DFT results

When trigonal InGaSc2N4 (P3m1, no. 156) (P3m1-ordered, unlike-pair fraction 30%) is calculated with rSCAN (remark: doubtful: it includes the strain energy of another functional's geometry), the energy relative to the P3m1 order with 20% unlike pairs is 1.658 meV/atom.

When cubic AuBi3 (Fm-3m, no. 225) is calculated with SevenNet-0 (machine-learned potential), the volume is 28.3 Å³/atom.

When cubic KTaSe3 (Pm-3m, no. 221) is calculated with PBE, the volume is 26.8 Å³/atom.

We ran revPBE on orthorhombic PtCo2Si6 (Immm, no. 71) and found that its density of states within about 0.2 eV of the Fermi level is 0.295 states/eV per atom.

When zinc-blende GaSb (F-43m) is calculated with PET-OMat-S (machine-learned potential), the Vickers hardness (empirical estimate) is 4.578 GPa, the longitudinal speed of sound in a polycrystal is 4.032 km/s, the transverse speed of sound in a polycrystal is 2.393 km/s and the elastic Debye temperature is 253.8 K. When it is measured, the Knoop hardness is 450 kgf/mm² (25 g load, orientation-dependent), the longitudinal speed of sound is 4.26 km/s (298 K), the transverse speed of sound is 2.52 km/s and the Debye temperature is 265 K.

When hexagonal NbWSe4 (P-6m2, no. 187) is calculated with PBE+D3(BJ), the density of states within about 0.2 eV of the Fermi level is 0.459 states/eV per atom.

When monoclinic Bi2Sb4Se2Te7 (C2/m, no. 12) is calculated with PBE+D3(BJ), the shortest distance from Sb to its first shell of neighbours is 2.968 Å and the longest distance from Sb to its first shell of neighbours is 3.100 Å.

We ran SevenNet-0 (machine-learned potential) on CoNiCu (P3m1) and found that its volume is 11.3 Å³/atom.

We ran PBE on Cs2AgSbI6 (P4/mmm) (-0.75% uniaxial strain along [110]) and found that its energy relative to the unstrained cell is 0.149 meV/atom and its uniaxial stress, positive in tension is -0.139 GPa.

We ran PBEsol on WO3 (Pm-3m) (-1% uniaxial strain along [001]) and found that its energy relative to the unstrained cell is 3.040 meV/atom and its uniaxial stress, positive in tension is -6.756 GPa.

When tetragonal Co2PdPtCu4 (P4mm, no. 99) (biaxial ε_∥ = +0.75%, (001) plane) is calculated with MACE-MPA-0 (machine-learned potential), the volume is 12.8 Å³/atom.

When a nanosheet of CdBiSbTe4 (in the MnBiSbTe4 lattice) is calculated with LDA, the ionization energy is 4.99 eV.